Simulation summary

* gas-phase conversion of HfCl4 to Hf(SiCl3)Cl3 via silylation by Si2Cl6 with release of SiCl4: ωB97X-D3(BJ) (remark: an atom bridges the metal and another atom in the product) Hf–Si internuclear separation for the new bond in the first-listed product 2.65 Å, Mayer bond index for the Hf-Si bond formed in the first product 0.76, Hirshfeld atomic charge of hafnium in product 1 0.53 e
* the gas-phase silylation Hf(N(CH3)2)3Cp + SiH4 → Hf(N(CH3)2)3(SiH3) + CpH: ωB97X-D3(BJ) Hf–Si internuclear separation for the new bond in the first-listed product 2.74 Å, Mayer bond index for the Hf-Si bond formed in the first product 0.91, Hirshfeld atomic charge of hafnium in product 1 0.59 e, H-C distance (new bond, second product) 1.11 Å, Mayer bond order (MBO) of the newly formed H–C bond in the second product 0.92